Computed values

crystal  space group  theory  mixing energy relative to In₃AlP₄ and Ga₃AlP₄ in the I4̄2m structure [meV/atom]
In₂GaAlP₄ (indium gallium aluminum phosphide)  I4̄, no. 82  PET-OMat-S (machine-learned potential)  2.070